Simulation summary

r2SCAN+rVV10 gives La16MnCu15Sb32 (I-42m) (remark: the magnetic order is undecided) a magnetization M of 0.0 μB/atom.